First-principles data

[SOGGA] Hf2BTe (No. 166): density of states within about 0.2 eV of the Fermi energy = 0.415 states/eV per atom, average Fermi velocity = 5.292 10⁵ m/s